Calculations on substitutional As on the Zn site in zincite (ZnO) (spin magnetic moments of 0 and 1 μB in charge states +3 and +2, respectively) with r²SCAN (remark: one charge is never the lowest (negative U); such values missed their lab check) yield a relaxation energy in charge state +3, from the equilibrium geometry of charge state +2 of 1.23 eV, a Huang–Rhys factor S for relaxation in charge state +3 from the geometry of charge state +2 of 24, an effective vibrational quantum ħΩ at charge +3 along the generalized coordinate Q between charge states +3 and +2 of 49 meV and an effective vibrational quantum ħΩ at charge +2 along the generalized coordinate Q between charge states +3 and +2 of 28 meV.